Simulation summary

Q: What does DFT-r2SCAN give for TiAl in R-3m (remark: the magnetic order is undecided)?
A: The largest atomic moment is 0.59 μB, the magnetisation is 0.28 T and the size of the spin polarisation at Fermi level is 13 %.

Q: What does DFT-r2SCAN give for Eu3HgO in Pm-3m?
A: The largest atomic moment is 6.74 μB, the magnetisation is 2.09 T, the size of the spin polarisation at Fermi level is 55 % and the lead of parallel spins over the best other order is 26 meV per magnetic atom.

Task: estimate the DFT-r2SCAN result for MnCo2Ga3 in P4/mmm.
Answer: largest atomic moment 3.35 μB, magnetisation 0.00 T, size of the spin polarisation at Fermi level 0.00 % and lead of parallel spins over the best other order -10 meV per magnetic atom

Q: What does r2SCAN+rVV10 give for Sc5Ge2Sb2 in Cmce (remark: the magnetic order is undecided)?
A: The largest atomic moment is 0.10 μB, the magnetisation is 0.04 T, the size of the spin polarisation at Fermi level is 29 % and the lead of parallel spins over the best other order is 0.0 meV per magnetic atom.

Q: What does DFT-r2SCAN give for Ba5LaIr4O18 in P1?
A: The largest atomic moment is 0.95 μB, the magnetisation is 0.03 T and the lead of parallel spins over the best other order is -51.2 meV per magnetic atom.

Task: estimate the DFT-r2SCAN result for Fe5Co6Al in Immm.
Answer: largest atomic moment 3.10 μB, magnetisation 2.10 T, size of the spin polarisation at Fermi level 47 % and lead of parallel spins over the best other order 194 meV per magnetic atom

Task: estimate the DFT-r2SCAN result for Co7Ni5 in Pmm2.
Answer: largest atomic moment 1.98 μB, magnetisation 1.49 T, size of the spin polarisation at Fermi level 72 % and lead of parallel spins over the best other order 52 meV per magnetic atom

Q: What does DFT-r2SCAN give for La4AuSi5O18 in P1 (remark: the magnetic order is undecided)?
A: The largest atomic moment is 0.70 μB, the magnetisation is 0.03 T and the lead of parallel spins over the best other order is 0.0 meV per magnetic atom.

Q: What does DFT-r2SCAN give for FeCo6 in C2/m?
A: The largest atomic moment is 2.96 μB, the magnetisation is 2.16 T, the size of the spin polarisation at Fermi level is 69 % and the lead of parallel spins over the best other order is 174 meV per magnetic atom.

Q: What does DFT-r2SCAN give for mu-Nb7Ni6 (remark: the magnetic order is undecided)?
A: The largest atomic moment is 0.19 μB, the magnetisation is 0.08 T, the size of the spin polarisation at Fermi level is 19 % and the lead of parallel spins over the best other order is 0.0 meV per magnetic atom.

Q: What does r2SCAN+U+rVV10 give for CuC4H4O4·H2O in Pmn21 (remark: the magnetic order is undecided)?
A: The largest atomic moment is 0.72 μB, the magnetisation is 0.08 T and the lead of parallel spins over the best other order is 0.0 meV per magnetic atom.

Q: What does DFT-r2SCAN give for Cr2Ga in I4/mmm?
A: The largest atomic moment is 2.63 μB, the magnetisation is 0.00 T, the size of the spin polarisation at Fermi level is 0.00 % and the lead of parallel spins over the best other order is -309 meV per magnetic atom.